{"compound": "amorphous InGaZnO4 of low density (5.53 g/cm³)", "system": "Zn atom (bonded to 4 O at 1.88 to 2.20 Å), defect-free, quenched sample 2", "method": "r²SCAN", "remark": "such values missed their lab check; a learned potential made the glass", "⁶⁷Zn quadrupole coupling constant (C_Q) [MHz]": 28.6, "asymmetry parameter η of the electric field gradient tensor": 0.73}
{"compound": "single Mo adatom on 1 ML pseudomorphic Ru/Ir(111)", "method": "RPBE", "remark": "not checked against measurements; the added element's arrangement is assumed", "adatom migration barrier for hopping in the most favorable direction [eV]": 0.540}
{"compound": "amorphous mixed oxide of indium, gallium and zinc in the atomic proportions 2:2:1", "system": "O atom (bonded to 3 In and 1 Ga; 3.87 Å from the defect) at interstitial H (charge -1; as H on metal; nearest metals In at 1.9 Å, In at 2.0 Å, In at 2.2 Å, Zn at 2.9 Å and Ga at 3.2 Å)", "method": "r²SCAN", "remark": "such values missed their lab check; a learned potential made the glass; usually not the lowest form at this charge", "nuclear quadrupole coupling constant C_Q of ¹⁷O [MHz]": -3.10, "asymmetry parameter η of the electric field gradient tensor": 0.17}
{"compound": "gaseous tetrakis(tert-butoxo)hafnium (Hf(OtBu)4)", "system": "Hf atom (bonded to 4 O), isolated molecule", "method": "RPBE ΔSCF on r2SCAN+rVV10 geometries", "remark": "its lab check passed, but lacked some of these elements; its calibration, in a metal, may not carry over; less sure for a transition metal in a compound", "hafnium 4f7/2 ionisation energy referred to the vacuum level and calibrated against one measured line [eV]": 20.78}
{"compound": "O vacancy that has trapped two H in amorphous In–Ga–Zn oxide of composition In:Ga:Zn = 1:3:6", "system": "mean over sites", "method": "HISS + transition-state theory with r2SCAN prefactors", "remark": "a learned potential made the glass; not checked against measurements; a larger cell would probably lower r2SCAN's barrier at some sites", "log₁₀(k/s⁻¹), 2 M–H → H2 via the lowest barrier, charge state 0, 100 °C": -7.1, "log₁₀(k/s⁻¹), 2 M–H → H2 via the lowest barrier, charge state 0, 250 °C": -1.3, "log₁₀(k/s⁻¹), 2 M–H → H2 via the lowest barrier, charge state 0, 400 °C": 2.0}
{"compound": "pre-reaction complex of the gas-phase protolysis RuF5 + N2H4 → Ru(NH2NH)F4 + HF", "system": "quartet", "method": "ωB97X-D3(BJ)", "remark": "spin-contaminated", "Ru-F internuclear distance for the bond broken in going from reactants to products [Å]": 2.08, "Ru-F MBO (bond broken on reaction)": 0.48, "H-N internuclear distance for the bond broken in going from reactants to products [Å]": 1.08, "H-N MBO (bond broken on reaction)": 0.79, "ruthenium–nitrogen distance for the bond that the reaction forms [Å]": 3.65, "Ru–N Mayer BO (bond made in the reaction)": 0.00}
{"compound": "HCl-covered rutile TiO2(110) (2.6 HCl/nm², initially bare)", "system": "1.15 nm² cell", "method": "r2SCAN+rVV10", "remark": "sensitive to the slab's thickness", "pre-modification mean Bader charge of surface Ti that becomes bonded to 1 added Cl [e]": 2.33, "post-modification mean Bader charge of surface Ti bound to 1 added Cl [e]": 2.32, "dbb(Ti–O), mean over intact back bonds, before modification, surface Ti bonded to 1 added Cl [Å]": 1.911, "mean bond distance from surface Ti carrying 1 added Cl to its back-bonded O neighbors, intact bonds, after modification [Å]": 1.987}
{"compound": "elemental silicon (Si)", "space_group": "No. 227", "system": "substitutional Sb on the Si site at the (111) extrinsic stacking fault, charge 0, with its carrier, as in a heavily doped crystal", "method": "r2SCAN (VASP)", "net atomic charge of Sb from Bader analysis, site nearest the fault plane [e]": -0.4, "minimum Sb–Si separation for the site nearest the fault plane [Å]": 2.557, "Sb off-site displacement (site nearest the fault plane) [Å]": 0.00, "Bader charge of Sb far from the fault [e]": -0.4, "shortest Sb–Si bond length far from the fault [Å]": 2.562, "Sb off-site displacement (far from the fault plane) [Å]": 0.00}